diffusion of the interstitial F along the Σ5 (310)[001] symmetric tilt grain boundary in fluorite NiSi2 / DFT-PBEsol (remark: not checked against measurements) / segregation energy from the same defect in bulk NiSi2 (negative if bound): -2.07 eV